Formula & Symmetry & System & Functional & Remark & Nuclear quadrupole coupling constant (NQCC) of gallium-69 [MHz] & net unpaired spin inside the atomic Voronoi polyhedron [electrons] \\
\hline
wurtzite GaN & P63mc & interstitial O, charge -1, spin 1/2, about Cs symmetry, nucleus: Ga with 1 O at 1.80 Å and 3 N at 1.93 to 1.94 Å, 3.13 Å from the atom with the most spin & PBEsol on HSE06 geometries & this charge is never the stable one & 37.6 & -0.002 \\